Simulation summary

4H-CSi, Er at the C position, 4H, C k site, +3 charge state, off-center Er, resembling a vacancy–interstitial pair, free-carrier scattering neglected, defect concentration 1×10²⁰ cm⁻³ by r2SCAN + T-matrix and Boltzmann transport (remark: this method missed its lab check on dopants that give free carriers; the defect's scattering is probably a little low) => mean defect scattering rate of 2 THz phonons 6.9 ns⁻¹, mean defect scattering rate of 3 THz phonons 460 ns⁻¹, mean defect scattering rate of 4 THz phonons 270 ns⁻¹, mean defect scattering rate of 6 THz phonons 130 ns⁻¹, mean defect scattering rate of 8 THz phonons 250 ns⁻¹, mean defect scattering rate of 12 THz phonons 250 ns⁻¹
ZnInGaO4 (indium gallium zinc oxide) (space group R3m, #160), substitutional Er on the Zn site (Er_{Zn}), ordered model, charge +1, no free-carrier scattering, 1e20 defects/cm³ by PBEsol (partly with r2SCAN force constants) + T-matrix and Boltzmann transport (remark: the same calculation in r2SCAN missed its lab check on dopants that give free carriers; the defect's scattering is probably a little low; the real, disordered material conducts heat much less well) => mean defect scattering rate of 0.5 THz phonons 0.045 ns⁻¹, mean defect scattering rate of 1 THz phonons 0.95 ns⁻¹, mean defect scattering rate of 1.5 THz phonons 12 ns⁻¹, mean defect scattering rate of 2 THz phonons 99 ns⁻¹, mean defect scattering rate of 3 THz phonons 69 ns⁻¹, mean defect scattering rate of 4 THz phonons 43 ns⁻¹
beta-Si3N4 (space group P63/m), interstitial H, charge -1, no free-carrier scattering, 1e20 defects/cm³ by HSE06 (partly with r2SCAN force constants) + T-matrix and Boltzmann transport (remark: the same calculation in r2SCAN missed its lab check on dopants that give free carriers; the defect's scattering is probably a little low; this method makes the pure crystal's conductivity far too high) => mean defect scattering rate of 2 THz phonons 0.30 ns⁻¹, mean defect scattering rate of 3 THz phonons 2.9 ns⁻¹, mean defect scattering rate of 4 THz phonons 4.6 ns⁻¹, mean defect scattering rate of 6 THz phonons 34 ns⁻¹, mean defect scattering rate of 8 THz phonons 66 ns⁻¹, mean defect scattering rate of 12 THz phonons 80 ns⁻¹
zincblende aluminium phosphide (space group F-43m, #216), substitutional C on the P site (C_{P}), charge -1, no free-carrier scattering, 1e20 defects/cm³ by HSE06 (partly with r2SCAN force constants) + T-matrix and Boltzmann transport (remark: the same calculation in r2SCAN missed its lab check on dopants that give free carriers; the defect's scattering is probably a little low) => mean defect scattering rate of 1 THz phonons 0.035 ns⁻¹, mean defect scattering rate of 1.5 THz phonons 0.22 ns⁻¹, mean defect scattering rate of 2 THz phonons 0.87 ns⁻¹, mean defect scattering rate of 3 THz phonons 7.2 ns⁻¹, mean defect scattering rate of 4 THz phonons 36 ns⁻¹, mean defect scattering rate of 6 THz phonons 130 ns⁻¹
zincblende gallium(III) arsenide, substitutional Mo on the Ga site (Mo_{Ga}), charge -1, no free-carrier scattering, 1e20 defects/cm³ by HSE06 (partly with r2SCAN force constants) + T-matrix and Boltzmann transport (remark: the same calculation in r2SCAN missed its lab check on dopants that give free carriers; the defect's scattering is probably a little low; the change in the bonds probably reaches beyond the atoms calculated; from a small supercell, whose images affect the defect strongly) => mean defect scattering rate of 0.5 THz phonons 0.012 ns⁻¹, mean defect scattering rate of 1 THz phonons 0.19 ns⁻¹, mean defect scattering rate of 1.5 THz phonons 1.2 ns⁻¹, mean defect scattering rate of 2 THz phonons 14 ns⁻¹, mean defect scattering rate of 3 THz phonons 17 ns⁻¹, mean defect scattering rate of 4 THz phonons 3.5 ns⁻¹
3C-gallium(III) phosphide, substitutional H on the P site (H_{P}), charge +2, H relaxed off the site, no free-carrier scattering, 1e20 defects/cm³ by PBEsol (partly with r2SCAN force constants) + T-matrix and Boltzmann transport (remark: the same calculation in r2SCAN missed its lab check on dopants that give free carriers; the defect's scattering is probably a little low; rough, as an atom is too loosely held to be harmonic) => mean defect scattering rate of 0.5 THz phonons 0.39 ns⁻¹, mean defect scattering rate of 1 THz phonons 11 ns⁻¹, mean defect scattering rate of 1.5 THz phonons 210 ns⁻¹, mean defect scattering rate of 2 THz phonons 130 ns⁻¹, mean defect scattering rate of 3 THz phonons 82 ns⁻¹
monoclinic ZrO2 (space group P21/c), Sb on Zr's site, charge +1, no free-carrier scattering, 1e20 defects/cm³ by PBEsol (partly with r2SCAN force constants) + T-matrix and Boltzmann transport (remark: the same calculation in r2SCAN missed its lab check on dopants that give free carriers; the defect's scattering is probably a little low; the host's anharmonic force constants fit less well than usual) => mean defect scattering rate of 1.5 THz phonons 16 ns⁻¹, mean defect scattering rate of 2 THz phonons 120 ns⁻¹, mean defect scattering rate of 3 THz phonons 47 ns⁻¹, mean defect scattering rate of 4 THz phonons 42 ns⁻¹, mean defect scattering rate of 6 THz phonons 49 ns⁻¹, mean defect scattering rate of 8 THz phonons 67 ns⁻¹
sapphire (aluminum oxide), substitutional Zr on the Al site (Zr_{Al}), charge +1, no free-carrier scattering, 1e20 defects/cm³ by HSE06 (partly with r2SCAN force constants) + T-matrix and Boltzmann transport (remark: the same calculation in r2SCAN missed its lab check on dopants that give free carriers; the defect's scattering is probably a little low) => mean defect scattering rate of 2 THz phonons 1.2 ns⁻¹, mean defect scattering rate of 3 THz phonons 11 ns⁻¹, mean defect scattering rate of 4 THz phonons 180 ns⁻¹, mean defect scattering rate of 6 THz phonons 130 ns⁻¹, mean defect scattering rate of 8 THz phonons 110 ns⁻¹, mean defect scattering rate of 12 THz phonons 140 ns⁻¹
monoclinic gallium(III) oxide, F at an interstitial site (F_{i}), charge -1, no free-carrier scattering, 1e20 defects/cm³ by HSE06 (partly with r2SCAN force constants) + T-matrix and Boltzmann transport (remark: the same calculation in r2SCAN missed its lab check on dopants that give free carriers; the defect's scattering is probably a little low) => mean defect scattering rate of 1.5 THz phonons 1.5 ns⁻¹, mean defect scattering rate of 2 THz phonons 8.7 ns⁻¹, mean defect scattering rate of 3 THz phonons 35 ns⁻¹, mean defect scattering rate of 4 THz phonons 93 ns⁻¹, mean defect scattering rate of 6 THz phonons 85 ns⁻¹
diamond-cubic germanium, substitutional Y impurity (Y_{Ge}), charge -1, Y relaxed off the site, no free-carrier scattering, 1e20 defects/cm³ by r2SCAN + T-matrix and Boltzmann transport (remark: this method missed its lab check on dopants that give free carriers; rough, as an atom is too loosely held to be harmonic) => mean defect scattering rate of 0.5 THz phonons 0.44 ns⁻¹, mean defect scattering rate of 1 THz phonons 300 ns⁻¹, mean defect scattering rate of 1.5 THz phonons 42 ns⁻¹, mean defect scattering rate of 2 THz phonons 130 ns⁻¹, mean defect scattering rate of 3 THz phonons 110 ns⁻¹, mean defect scattering rate of 4 THz phonons 79 ns⁻¹
periclase (magnesia), substitutional Sb on the Mg site (Sb_{Mg}), charge +3, no free-carrier scattering, 1e20 defects/cm³ by PBEsol (partly with r2SCAN force constants) + T-matrix and Boltzmann transport (remark: the same calculation in r2SCAN missed its lab check on dopants that give free carriers; the defect's scattering is probably a little low) => mean defect scattering rate of 2 THz phonons 2.6 ns⁻¹, mean defect scattering rate of 3 THz phonons 20 ns⁻¹, mean defect scattering rate of 4 THz phonons 160 ns⁻¹, mean defect scattering rate of 6 THz phonons 160 ns⁻¹, mean defect scattering rate of 8 THz phonons 160 ns⁻¹, mean defect scattering rate of 12 THz phonons 240 ns⁻¹
zinc-blende GeSi (space group F-43m), Ru on Si's site, ordered model, neutral, 1e20 defects/cm³ by HSE06 (partly with r2SCAN force constants) + T-matrix and Boltzmann transport (remark: the same calculation in r2SCAN missed its lab check; from a small supercell, whose images affect the defect strongly; the real, disordered material conducts heat much less well) => mean defect scattering rate of 0.5 THz phonons 0.014 ns⁻¹, mean defect scattering rate of 1 THz phonons 0.29 ns⁻¹, mean defect scattering rate of 1.5 THz phonons 2.6 ns⁻¹, mean defect scattering rate of 2 THz phonons 50 ns⁻¹, mean defect scattering rate of 3 THz phonons 71 ns⁻¹, mean defect scattering rate of 4 THz phonons 58 ns⁻¹
silicon-I, substitutional Cu impurity (Cu_{Si}), charge -1, no free-carrier scattering, 1e20 defects/cm³ by r2SCAN + T-matrix and Boltzmann transport (remark: this method missed its lab check on dopants that give free carriers; rough, as its electronic state depends on the k-points; sensitive to a small gap between the defect's levels) => mean defect scattering rate of 1 THz phonons 1.4 ns⁻¹, mean defect scattering rate of 1.5 THz phonons 12 ns⁻¹, mean defect scattering rate of 2 THz phonons 110 ns⁻¹, mean defect scattering rate of 3 THz phonons 280 ns⁻¹, mean defect scattering rate of 4 THz phonons 160 ns⁻¹, mean defect scattering rate of 6 THz phonons 110 ns⁻¹
wurtzite gallium(III) nitride (space group P63mc, #186), substitutional Mo on the Ga site (Mo_{Ga}), charge +3, no free-carrier scattering, 1e20 defects/cm³ by HSE06 (partly with r2SCAN force constants) + T-matrix and Boltzmann transport (remark: the same calculation in r2SCAN missed its lab check on dopants that give free carriers; the defect's scattering is probably a little low; from a small supercell, whose images affect the defect strongly) => mean defect scattering rate of 1 THz phonons 0.071 ns⁻¹, mean defect scattering rate of 1.5 THz phonons 0.38 ns⁻¹, mean defect scattering rate of 2 THz phonons 1.3 ns⁻¹, mean defect scattering rate of 3 THz phonons 8.2 ns⁻¹, mean defect scattering rate of 4 THz phonons 42 ns⁻¹, mean defect scattering rate of 6 THz phonons 91 ns⁻¹
cubic diamond (carbon), substitutional Cd impurity (Cd_{C}), charge -2, no free-carrier scattering, 1e20 defects/cm³ by HSE06 (partly with r2SCAN force constants) + T-matrix and Boltzmann transport (remark: the same calculation in r2SCAN missed its lab check on dopants that give free carriers; from a small supercell, whose images affect the defect strongly) => mean defect scattering rate of 4 THz phonons 9.8 ns⁻¹, mean defect scattering rate of 6 THz phonons 1200 ns⁻¹, mean defect scattering rate of 8 THz phonons 97 ns⁻¹, mean defect scattering rate of 12 THz phonons 58 ns⁻¹, mean defect scattering rate of 16 THz phonons 110 ns⁻¹, mean defect scattering rate of 24 THz phonons 120 ns⁻¹
m-hafnia, substitutional Si on the Hf site (Si_{Hf}), charge -2, no free-carrier scattering, 1e20 defects/cm³ by PBEsol (partly with r2SCAN force constants) + T-matrix and Boltzmann transport (remark: the same calculation in r2SCAN missed its lab check on dopants that give free carriers; the defect's scattering is probably a little low; the host's anharmonic force constants fit less well than usual) => mean defect scattering rate of 1.5 THz phonons 5.0 ns⁻¹, mean defect scattering rate of 2 THz phonons 17 ns⁻¹, mean defect scattering rate of 3 THz phonons 48 ns⁻¹, mean defect scattering rate of 4 THz phonons 73 ns⁻¹, mean defect scattering rate of 6 THz phonons 91 ns⁻¹, mean defect scattering rate of 8 THz phonons 110 ns⁻¹
wurtzite aluminum nitride, substitutional P on the Al site (P_{Al}), charge +2, no free-carrier scattering, 1e20 defects/cm³ by r2SCAN + T-matrix and Boltzmann transport (remark: this method missed its lab check on dopants that give free carriers; the defect's scattering is probably a little low) => mean defect scattering rate of 2 THz phonons 0.044 ns⁻¹, mean defect scattering rate of 3 THz phonons 0.30 ns⁻¹, mean defect scattering rate of 4 THz phonons 1.2 ns⁻¹, mean defect scattering rate of 6 THz phonons 10 ns⁻¹, mean defect scattering rate of 8 THz phonons 53 ns⁻¹, mean defect scattering rate of 12 THz phonons 65 ns⁻¹
wurtzite zinc(II) oxide, vacant O lattice site, charge +2, no free-carrier scattering, 1e20 defects/cm³ by HSE06 (partly with r2SCAN force constants) + T-matrix and Boltzmann transport (remark: the same calculation in r2SCAN missed its lab check on dopants that give free carriers; the defect's scattering is probably a little low; the longest shear waves are probably too slow; a lower structure may have been missed; this charge state may not be the stable one) => mean defect scattering rate of 0.5 THz phonons 0.10 ns⁻¹, mean defect scattering rate of 1 THz phonons 1.4 ns⁻¹
zincblende indium(III) phosphide (space group F-43m, #216), substitutional S on the P site (S_{P}), charge +1, no free-carrier scattering, 1e20 defects/cm³ by PBEsol (partly with r2SCAN force constants) + T-matrix and Boltzmann transport (remark: the same calculation in r2SCAN missed its lab check on dopants that give free carriers; the defect's scattering is probably a little low) => mean defect scattering rate of 0.5 THz phonons 0.0036 ns⁻¹, mean defect scattering rate of 1 THz phonons 0.15 ns⁻¹, mean defect scattering rate of 1.5 THz phonons 3.4 ns⁻¹, mean defect scattering rate of 2 THz phonons 13 ns⁻¹, mean defect scattering rate of 3 THz phonons 2.6 ns⁻¹
α-beryllia, substitutional C on the Be site (C_{Be}), charge -4, C relaxed off the site, like an interstitial beside a vacancy, no free-carrier scattering, 1e20 defects/cm³ by HSE06 (partly with r2SCAN force constants) + T-matrix and Boltzmann transport (remark: the same calculation in r2SCAN missed its lab check on dopants that give free carriers; the defect's scattering is probably a little low) => mean defect scattering rate of 3 THz phonons 13 ns⁻¹, mean defect scattering rate of 4 THz phonons 64 ns⁻¹, mean defect scattering rate of 6 THz phonons 300 ns⁻¹, mean defect scattering rate of 8 THz phonons 310 ns⁻¹, mean defect scattering rate of 12 THz phonons 280 ns⁻¹, mean defect scattering rate of 16 THz phonons 350 ns⁻¹
cubic boron arsenide (space group F-43m, #216), substitutional Ni on the B site (Ni_{B}), charge -1, 2 unpaired electrons, no free-carrier scattering, 1e20 defects/cm³ by PBEsol (partly with r2SCAN force constants) + T-matrix and Boltzmann transport (remark: the same calculation in r2SCAN missed its lab check on dopants that give free carriers; leaves out scattering by the defect's spin or reorientation; from a small supercell, whose images affect the defect strongly; sensitive to a small gap between the defect's levels) => mean defect scattering rate of 1.5 THz phonons 56 ns⁻¹, mean defect scattering rate of 2 THz phonons 530 ns⁻¹, mean defect scattering rate of 3 THz phonons 63 ns⁻¹, mean defect scattering rate of 4 THz phonons 120 ns⁻¹, mean defect scattering rate of 6 THz phonons 66 ns⁻¹, mean defect scattering rate of 8 THz phonons 54 ns⁻¹